According to r2SCAN, LaYFe2CGe2 [Cm] has a density of states within about 0.4 eV of the Fermi level of 0.519 states/eV per atom.
According to r2SCAN+rVV10, Pd substituting for Cu (site 1 of 3) in Co6NiCu3 [P3m1] (11.1% Pd) has a density of states within about 0.4 eV of the Fermi level of 0.717 states/eV per atom, a spin polarisation near the Fermi level of -61.85 %, a net spin moment of the cell of 34.88 μB and a largest spin moment on one atom of 1.953 μB.